Simulation summary

Crystal	Symmetry	Functional	Remark	Mixing energy relative to Cu2HfS3 and Cu2HfSe3 in the P21/m structure [meV atom⁻¹]
Cu2HfSe2S	P2_1/m	HSE06	doubtful: it includes the strain energy of another functional's geometry	-1.971